Calculated properties

Formula	Symmetry	Theory	Mean atomic volume [A^3/atom]
Hf2ZrGeO8	C222, #21	PBEsol	13.1